DFT results

PET-MAD-S 1.6 (machine-learned potential) gives TaWMoSi6 (No. 42) a Voigt–Reuss–Hill shear modulus of 159.8 GPa, a Young's modulus E in the Hill approximation of 369.6 GPa, an isotropic Poisson ratio (VRH) of 0.156, an aggregate compressional wave velocity V_P of 6.784 km/s, a transverse elastic wave velocity in the polycrystal of 4.330 km/s and a Debye temperature from elastic constants of 593.2 K. HSE06+D3(BJ)-ATM gives a sheet of GaTeCl (Pnnm) (2 layers) a conduction band minimum below the vacuum level of 3.95 eV. As measured, V2O5 (Pmmn) has an electron affinity of 6.46 eV. PBE+U predicts that orthorhombic V2O5(010) (No. 59) (slab thickness = 11.6 Å) has a conduction band minimum below the vacuum level of 4.92 eV. r²SCAN gives VNbO4(110) (No. 109) (slab thickness = 7.0 Å) a mean nearest-neighbour distance of 1.898 Å, a slab thickness between the outermost nuclei of 6.694 Å and a minimum atomic pair distance r_min of 1.849 Å. GGA-PBE gives SnPtSe4(110) (No. 74) (slab thickness = 8.2 Å) a conduction band minimum below the vacuum level of 5.13 eV. r²SCAN predicts that ordered In0.5GaAl0.5O3 (No. 146) has an a-axis lattice constant of 5.070 Å and a lattice constant c of 13.64 Å. r²SCAN predicts that In6PNAs2Sb2 (Cm) has a ΔE_f of -0.17 eV/atom. PBE0@PBE gives AsAlO3 (No. 160) a calculated band gap of 6.24 eV. GGA-PBE predicts that PdAu2 (No. 63) has a ΔE_f of -0.09 eV/atom. GGA-PBE predicts that TiNbSi2(010) (No. 71) (slab thickness = 9.1 Å) has a surface energy of 1.27 J m⁻². GGA-PBE gives Zn replacing Ga (ZnGa) in GaAlSbBi (No. 156) (1 in every 9, with +0.75% equibiaxial strain parallel to (0001) in the ordered crystal's frame) a ΔE_sub of 0.28 eV. Measurements on AlSb (F-43m) find a band gap of 1.58 eV (sphalerite, 300 K, indirect). HSE predicts that zinc blende AlSb has a calculated band gap of 1.89 eV.